First-principles data

formula, system, theory, remark, result
amorphous indium zinc oxide with an atomic In:Zn ratio of 2:1, "Zn atom (bonded to 4 O; 2.94 Å from the defect) at an O vacancy holding one H (charge -1; as H on metal; the missing O was bonded to 3 In and 1 Zn; nearest metals Zn at 1.8 Å, In at 1.8 Å, In at 2.2 Å, Zn at 2.9 Å and In at 3.2 Å)", r²SCAN, "such values missed their lab check; a learned potential made the glass; it may ionize in a larger cell; metals trap two of the electrons, and in HSE06 such forms are almost never as stable as charge +1", quadrupole coupling C_Q of ⁶⁷Zn 21.8 MHz; field-gradient asymmetry η 0.76
"aqueous conversion of [Ru(C2H3O3)(H2O)4]²⁺ (octahedral, doublet, ligand bound by 1 alcohol OH and 1 carboxyl O, protonated at coordinated alcohol O) to [Ru(C2H3O3)(H2O)5]²⁺ (octahedral, doublet, ligand bound by 1 alcohol O, protonated at carboxyl O)", "balanced by liquid water; ligand, in any protonation state: glycolate", LC-ωPBE-D3(BJ)/SMD//B3LYP-D4 with no outer waters, not checked against measurements, standard Gibbs energy change at 25 °C 23.4 kJ/mol
formation of a rearranged AuBr2⁺ ion via e⁻ + AuBr3 → AuBr2⁺ + Br + 2e⁻ in the gas phase, -, r2SCAN-D4//ωB97X-D3(BJ), not checked against measurements; a ground state's spin is unsure, thermochemical threshold energy at 0 K 11.72 eV
formation of WO(SiH2ClO)Cl3 from WO2Cl2 and SiH2Cl2 via gas-phase addition, -, r2SCAN-D4//ωB97X-D3(BJ), not checked against measurements, reaction enthalpy at 298 K -63.5 kJ/mol